First-principles data

We ran r2SCAN on BaMgAu2Ga in I-4m2 and found that its abs. cross section per particle volume (small sphere in water, 400–700 nm) is 25 μm²/μm³ and its abs. cross section per particle volume (small sphere in water, 700–1350 nm) is 4.6 μm²/μm³.
We ran r2SCAN on RbNa2H3 in Immm and found that its electric field gradient V_zz at Rb is 2.10 ×10²¹ V/m², its quadrupole asymmetry parameter for rubidium is 0.26, its magnitude of the Rb quadrupole coupling constant is 6.78 MHz, its highest Rb NQR frequency is 3.43 MHz, its electric field gradient V_zz at Na is 0.33 ×10²¹ V/m² and its quadrupole asymmetry parameter for sodium is 0.02.
When Ca3YPu2N6 in C2/m is calculated with r2SCAN, the formation energy from the elements is -1.48 eV per atom.
We ran r2SCAN on Ba2SrF8 in C2/m and found that its elastic stiffness C46 is -11.2 GPa.
When TiVSe4 in C2/m is calculated with r²SCAN+rVV10, the mean Bader effective charge Q_B of Ti is 1.68 e, the mean Bader effective charge Q_B of V is 1.41 e and the mean Bader effective charge Q_B of Se is -0.77 e.
We ran r2SCAN on Ta3Nb4Ni6 in R-3m and found that its DOS(E_F) (with SOC) is 1.03 per eV per atom and its spin-orbit-corrected cohesive energy E_coh is 6.04 eV per atom.
We ran r²SCAN shifted to the HSE06 gap on SrY2Si3O10 in P2_1/m and found that its refractive index along the b axis at 589 nm is 1.70, its refractive index n at 50° from [100] (λ = 589 nm) is 1.72 and its n at 589 nm along the indicatrix axis 34° from the crystallographic c axis is 1.72.
When Ag2MgTiS4 in I-4 is calculated with HSE06, the calculated E_g (direct) is 2.77 eV and the calculated E_g (with SOC) is 2.36 eV.
We ran r2SCAN on V2CrRu in P4/mmm and found that its vanadium 3d density of states at the Fermi energy per eV per vanadium atom is 0.64, its chromium 3d density of states at the Fermi energy per eV per chromium atom is 0.33 and its ruthenium 4d density of states at the Fermi energy per eV per ruthenium atom is 0.34.
When SrLaSeS in R3m is calculated with r²SCAN+rVV10, the centroid of the occupied S 3p PDOS (E_F = 0) is -4.51 eV.
We ran r²SCAN + spin-orbit coupling on K4CuAgAs2 in C2/m and found that its spin splitting of the valence band is 0.00 meV, its valence-band spin-splitting coefficient α is 0.00 eV Å, its SOC-induced conduction-band spin splitting is 0.00 meV and its linear spin-splitting coefficient of the conduction band is 0.00 eV Å.
When LiTcO4·3H2O in P6_3mc is calculated with r²SCAN+rVV10, the electric field gradient V_zz at Li is 0.034 ×10²¹ V/m², the quadrupole asymmetry parameter for lithium is 0.00, the magnitude of the Li quadrupole coupling constant is 0.033 MHz, the highest Li NQR frequency is 0.016 MHz, the electric field gradient V_zz at Tc is 0.69 ×10²¹ V/m² and the quadrupole asymmetry parameter for technetium is 0.00.
We ran r2SCAN on Ca5In4Al in P4/mmm and found that its unscreened free-carrier plasma energy ħω_p is 5.98 eV, its minimum unscreened plasma energy over polarizations is 5.80 eV, its lowest plasmon excitation energy is 10.76 eV, its plasmonic figure of merit −ε′/ε″ at 633 nm is 0.80, its fraction of incident sunlight absorbed by an opaque specimen is 33 % and its daylight transmittance of a 10 nm film is 36 %.
When Ba2AuBi3 in Pmm2 is calculated with r²SCAN+rVV10, the average interband contribution to Im(ε) in the 800–2500 nm range is 18.
We ran r²SCAN+rVV10 on RbYScBr6 in P-31c and found that its electron mass m* in the basal (ab) plane is 3.4 m_0.
We ran r2SCAN on TiPdAuGa in F-43m and found that its titanium 3d density of states at the Fermi energy per eV per titanium atom is 1.25, its palladium 4d density of states at the Fermi energy per eV per palladium atom is 0.24, its gold 5d density of states at the Fermi energy per eV per gold atom is 0.14, its gallium 4s density of states at the Fermi energy per eV per gallium atom is 0.027 and its gallium 4p density of states at the Fermi energy per eV per gallium atom is 0.29.
When K2NpTa3O12 in R-3m is calculated with r2SCAN, the K 3p orbital occupancy per atom is 6.0, the normalized first moment of the occupied K 3p projected density of states about the VBM is -12.39 eV, the Np 6d orbital occupancy per atom is 1.7, the normalized first moment of the occupied Np 6d projected density of states about the VBM is -3.72 eV, the Np 5f orbital occupancy per atom is 3.5 and the normalized first moment of the occupied Np 5f projected density of states about the VBM is -2.44 eV.
When C3H3O3F4 in C2/c is calculated with HSE06, the calculated energy band gap is 6.65 eV.
When InSnIBr4 in C2/m is calculated with r²SCAN+rVV10, the formation energy from the elements is -0.78 eV per atom.
When InVF6 in R-3 is calculated with r²SCAN+U, the band gap pressure coefficient is -6.1 meV/GPa, the calculated volume deformation potential of the band gap a_V is 0.13 eV, the calculated volume deformation potential of the minimum direct band gap is 0.51 eV, the logarithmic volume derivative of the magnetic moment is -0.01 and the inverse volume compressibility is 20.7 GPa.
We ran HSE06 on MnUTe3 in Cmcm and found that its calculated E_g (direct) is 0.33 eV.
When V4As3 in C2/m is calculated with r2SCAN, the net spin moment is 0.00 μB per atom.
When ZrPt4Al3 in R-3m is calculated with r2SCAN, the interband ε_2 at 3 eV is 9.6 and the interband ε_2 at 5 eV is 6.6.
We ran r2SCAN on LaCeAsO2 in I4mm and found that its effective mass of electrons is 13.00 m_0.